DFT results

Compound, Space group, System, Functional, Remark, Result
gas-phase negative ion formation via e⁻ + CI4 → CI3 + I⁻, -, -, CCSD(T)//ωB97X-D3(BJ), not checked against measurements, thermochemical threshold E_th(0 K) -1.39 eV
cadmium sulfide, F-43m, intrinsic stacking fault (ISF) on (111), r2SCAN meta-GGA, -, "expansion normal to the fault plane -0.008 angstrom; −eΔφ across the fault, going toward the cation face (φ = electrostatic potential) 0.076 eV"
amorphous In-Ga-Zn oxide (In:Ga:Zn = 4:2:3), -, "Zn atom (neighbours O at 1.98, 2.00 and 2.12 Å; H at 1.62 Å; nearest metal In at 3.02 Å; 1.62 Å from the defect) at an O vacancy holding one H (charge +1; as H on metal; the missing O was bonded to 3 In and 1 Zn; nearest metals In at 1.9 Å, Zn at 2.0 Å, In at 2.5 Å, In at 3.1 Å and Zn at 3.5 Å)", LAK on r²SCAN geometries, such values missed their lab check; a learned potential made the glass, zinc-67 quadrupolar coupling C_Q 27.3 MHz; η (EFG) 0.72
"dried non-crystalline SiO2 with strained, surface-exposed Si and free OH at an areal density of 1.4 nm⁻²", -, "surface O atom (bonded to 2 Si, and to Ru of the adsorbate; 1.8 Å below the adsorbate-free surface's top heavy atom) beside intact adsorbed RuO4, surface coverage 0.69 nm⁻²", PBEsol ΔSCF on r²SCAN+rVV10 geometries, "its lab check passed, but had no case like this; one small patch, and a learned potential made the glass; the surface is metastable, as it has a lower form", O 1s core-electron binding energy (CEBE) from the adsorbate-free substrate's vacuum level on a scale anchored to one measured line 537.54 eV; ΔBE(O 1s) vs. the substrate peak -0.64 eV
amorphous Al2O3 with 7.2 OH per nm², -, "dicarbonyl(methylcyclopentadienyl)(nitrosyl)molybdenum adsorbed on a full inhibitor layer of (dimethylamino)trimethylsilane (bound by SiMe3(NMe2) + H* → SiC3H9* + C2H7N; 2.7 per nm²), 1.11 nm² cell", rev-vdW-DF2//r²SCAN+rVV10, not checked against measurements; one patch of a glass that a learned potential made; the slab has a lower form, molecular adsorption energy (negative if bound) -0.65 eV
5-atom Ir cluster on the bare GaN(10-10) surface, -, "best structure from the search, no reaction with the substrate", DFT (PBEsol), "the same calculation in r2SCAN+rVV10 missed its lab check; a larger cell may hold a lower, longer shape", "cluster binding energy per atom vs. separated adatoms on the surface (positive = bound) 1.86 eV; adatom detachment energy (one atom, final state an isolated adatom) 2.60 eV; energy per atom relative to the bulk metal 2.31 eV; cohesive energy per atom of the adsorbed cluster, including its bonding to the surface, vs. free atoms (positive = bound) 6.07 eV; E_3 + E_2 − E_N (adsorbed clusters, N the total number of atoms) 2.13 eV"
gaseous RhF(NH2), -, name: amidofluororhodium, r²SCAN-D4//ωB97X-D3(BJ), not checked against measurements, anion vertical detachment energy 2.08 eV
tantalum nitride, P-62m, "Cl_{i} center, lowest-energy site, Cl kicks out N and occupies its site, Cl coordinated by 5 Ta and 3 N, host N displaced off-lattice", r2SCAN meta-GGA, -, d_min(Cl-Ta) 2.21 angstrom; d_min(Cl-N) 2.50 angstrom; distance from Cl to the nearest ideal N lattice site (vacant) 0.22 angstrom
ruthenium, P6_3/mmc, V_Ru at the peak of the γ-line for 1/3[-12-10] shear on the (10-10) plane, PBEsol on r²SCAN geometries, not checked against measurements, "segregation energy at the site closest to the fault plane (negative = bound) -0.379 eV; minimum segregation energy among sites near the fault, negative if attractive -0.577 eV"
antipolar Pbca HfO2 (010) slab in vacuum (6 cation layers), -, "orientation referred to a 10.0 Å × 5.2 Å × 5.0 Å cell, in-plane strain ε_xx = ε_yy = -1.5%, uncovered faces", r²SCAN+rVV10, not checked against measurements, mean d(M–O_2c) at the surface 1.98 angstrom; ⟨q_Bader⟩ of surface O_2c -1.24 e; mean d(M–O_3c) at the surface 2.13 angstrom; ⟨q_Bader⟩ of surface O_3c -1.33 e
the gas-phase reaction Ti(OtBu)4 + SiH4 → TiH(OtBu)3 + SiH3(OtBu), -, -, PBE0-D3(BJ), not checked against measurements, "reaction enthalpy change, ΔH_rxn (298 K) 77.8 kJ mol⁻¹; ΔS(298 K, 1 bar) for the reaction 37 J/(mol K)"
amorphous In-Ga-Zn oxide (In:Ga:Zn = 5:1:3), -, "H atom (of a hydroxyl; nearest O at 0.988 and 1.76 Å; its O has In at 2.25 Å (which has 6 O), In at 2.33 Å (5 O), In at 2.42 Å (6 O)) at interstitial H (charge -1; as a hydroxyl; nearest metals Zn at 2.6 Å, In at 2.8 Å, In at 2.9 Å, In at 3.1 Å and In at 3.1 Å)", HSE06 on r²SCAN geometries, "such values missed their lab check, which had only other elements; a learned potential made the glass; metals trap two of the electrons, and in HSE06 such forms are almost never as stable as charge +1; includes a lasting rearrangement of the glass", ²H C_Q 0.224 MHz; η (EFG) 0.05
"aqueous conversion of [Ga(N2H5)(OH)(H2O)4]³⁺ (octahedral, singlet, ligand bound by 1 amine N, protonated at amine N) to [Ga(N2H4)(H2O)5]³⁺ (octahedral, singlet, ligand bound by 1 amine N)", -, "balanced by liquid water; ligand, in any protonation state: hydrazine", ωB97M-V/SMD//B3LYP-D4 with 12 explicit outer waters and a learned potential's vibrations, not checked against measurements; unsure by about 10 kJ/mol, Gibbs energy change under standard-state conditions at 25 °C 10.0 kJ mol⁻¹
one F atom replacing one O atom in a-Ga2O3, -, "charge state +1, fluoride ion, F–Ga bond lengths 2.01 and 2.01 Å", r2SCAN meta-GGA, a learned potential made the glass, wavenumber of the highest harmonic normal mode of the defect in a frozen host 405 cm⁻¹; Bader charge on that F atom -0.80 e
rhodium, Fm-3m, "S_{i} center, at 1 bar S2, assuming no compound formation", r²SCAN+rVV10 on rescaled r²SCAN geometries, not checked against measurements, "log₁₀ c_eq (dissolved S atoms per host atom, T = 100 °C) -22.6; log₁₀ c_eq (dissolved S atoms per host atom, T = 400 °C) -14.9; log₁₀ c_eq (dissolved S atoms per host atom, T = 800 °C) -11.3"
cubic (zinc blende) GaN with 12.5 cation% substitutional Mg and compensating N vacancies (4.17% of N sites), -, "fully relaxed, single Ga42Mg6N46 SQS", r2SCAN meta-GGA, not checked against measurements, lattice constant a 4.543 angstrom
adsorbed I atom on TiN(100) with mixed N–Ti termination, -, -, detailed balance with unit sticking on rev-vdW-DF2, this method missed its lab check on binding energies, log10(k_d/s⁻¹) for desorption at 200 °C -17.4; log10(k_d/s⁻¹) for desorption at 300 °C -12.0; log10(k_d/s⁻¹) for desorption at 400 °C -8.2
amorphous In-Ga-Zn oxide (In:Ga:Zn = 3:1:2), -, "O atom (bonded to 2 In and 2 Zn at 1.98 to 2.43 Å), defect-free, quenched sample 6", LAK on r²SCAN geometries, such values missed their lab check; a learned potential made the glass, C_Q(¹⁷O) 3.70 MHz
interphase boundary between the (110) faces of bcc molybdenum and CsCl-structure OsSi, -, "written bottom/top, 11:6 surface unit cells matched, mismatch strain up to 1.4%, each crystal twisted by 9° from the previous one (close-packed rows)", r²SCAN + Landauer transport, this method missed its lab check on sharp joins of pure metals; an idealized interface, RA 3.45 fΩ m²; mean electron reflection probability for incidence from the lower Mo 83.4 %; R̄ for electrons incident from the upper OsSi 53.0 %; specific Landauer conductance (per unit area) 0.1978 ×10¹⁵ S/m²
gaseous SnCl3(OEt), -, name: trichloro(ethoxo)tin, PBE0-D3(BJ)//ωB97X-D3(BJ), not checked against measurements, ionization energy without geometry relaxation 10.45 eV; EA_vert 0.94 eV; EA_ad 2.26 eV; anion vertical detachment energy 3.47 eV
GaAs, F-43m, "recoiling As atom, bonded to 4 Ga, 144-atom cell at 0 K, kicked along [0.32 -0.48 1], 26° from pointing at a bonded neighbour, on a line that passes 1.1 Å from the Ga atom 2.2 Å ahead, one trajectory after a recoil of 17.2 eV", RPBE on r²SCAN geometries, not checked against measurements, stored energy of the relaxed damage 4.44 eV
gaseous GeH(thf), -, name: hydrido(tetrahydrofuran)germanium, ωB97M-V//ωB97X-D3(BJ), not checked against measurements, adiabatic electron affinity (optimised anion fragmented but still loosely held together) 0.70 eV
interstitial O in amorphous In-Zn oxide (In:Zn = 2:1), -, "at a site where it rests at charge 0 as a peroxide ion, with O bonded to In at 2.07 Å, In at 2.37 Å, and O bonded to Zn at 2.02 Å, In at 2.26 Å, In at 2.28 Å", HSE06 (relaxed in HSE06), "a learned potential made the glass; not checked against measurements, and a related check on crystals missed; one site in one model; includes a lasting rearrangement of the glass", effective electron correlation energy (U) -0.43 eV
clean (110) facet of W, -, "reaction SiH(NMe2)3 → SiH(NMe2)2* + NMe2* (SiH(NMe2)3 = tris(dimethylamino)silane) at a full inhibitor layer of butanethiol (bound by BuSH → C4H9* + S* + ½ H2; 2.7 per nm²), 1.48 nm² periodic slab, gas held at 10 Pa", transition-state theory on optB88-vdW//r²SCAN+rVV10, "not checked against measurements; an unconfirmed saddle; the inhibitors move aside, over an unknown barrier; with estimated vibrations", "lg(k/s⁻¹) for the reaction starting from the adsorbed state, 250 °C -10.6"
zinc-blende gallium phosphide, F-43m, "C_{P} center, q = -1, without phonon-carrier scattering", PBEsol (partly with r²SCAN force constants) + T-matrix and Boltzmann transport, the same calculation in r2SCAN missed its lab check on dopants that give free carriers; the defect's scattering is probably a little low, critical defect density n_c for a 10% loss of lattice thermal conductivity (LTC) at 300 K 2.5e+19 cm⁻³; critical defect density n_c for a 50% loss of lattice thermal conductivity (LTC) at 300 K 3.9e+20 cm⁻³
gas-phase reaction AlMe2(Me-amd) → AlMe(Me-amd) + Me, -, "Me-amd: N,N'-dimethylacetamidinato", r²SCAN-D4//PBE0-D3(BJ), not checked against measurements, enthalpy of bond dissociation at 298 K 328.5 kJ mol⁻¹
beta-Si3N4, P63/m, "C on Si's site next to a vacancy of N, charge +3, Cs symmetry, atom: the defect's C, with 3 N as neighbours", r2SCAN meta-GGA, -, "on-site force constant along the stiffest axis (all other atoms fixed) 53.3 eV/Å²; middle eigenvalue of the on-site force-constant matrix with all other atoms held fixed 48.1 eV/Å²; on-site IFC (softest axis, other atoms fixed) 21.0 eV/Å²"
HfO2 on Si(110) with an interfacial SiO2 layer, -, O atom (bonded to 4 Hf at 2.08 to 2.41 Å; 3.5 Å into the amorphous HfO2 from the SiO2/HfO2 interface nearest the channel's lower face) in a stack, r²SCAN ΔSCF on HSE06 geometries, atoms' shifts narrowly missed their lab check; one small model of the interface; includes this model's interface dipole, O 1s core-level shift relative to the mean binding energy inside the amorphous SiO2 on the channel's top face -1.54 eV
SiHCl2* dissociation to SiCl2* + H* over Si-terminated TiSi(210) (lattice constants b < c < a), -, -, harmonic transition-state theory on rev-vdW-DF2, this method missed its lab check on barriers, base-10 logarithm of the forward reaction rate constant in s⁻¹ at 200 °C 8.5; base-10 logarithm of the forward reaction rate constant in s⁻¹ at 300 °C 9.4; base-10 logarithm of the forward reaction rate constant in s⁻¹ at 400 °C 10.0; log10 of the backward rate constant in site⁻¹ s⁻¹ at 300 °C and unit coverages 10.1
the reaction SiF3I* → SiF3* + I* on Co/Si-terminated CoSi(100), -, -, optB88-vdW//rev-vdW-DF2, not checked against measurements, reaction energy with each species adsorbed separately -1.31 eV
a-HfO2/a-Al2O3 stack, -, O atom (bonded to 1 Al at 1.74 Å and 2 Hf at 2.07 to 2.12 Å; 2.3 Å from the defect's centre; 0.5 Å into the amorphous Al2O3 from the interface) at an O vacancy (charge 0; 1.9 Å into the amorphous Al2O3 from the interface) in a stack, HSE06 hybrid DFT, one small model of the interface, IAO partial charge on O in the ground state -0.81 e
the gas-phase reaction AsEt2 → AsEt + Et, -, -, ωB97M-V//PBE0-D3(BJ), -, enthalpy of bond dissociation at 298 K 239.8 kJ mol⁻¹; reaction Gibbs free energy at 298 K and 1 bar 184 kJ mol⁻¹; reaction Gibbs free energy at 500 K and 1 bar 144 kJ mol⁻¹; reaction Gibbs free energy at 700 K and 1 bar 105 kJ mol⁻¹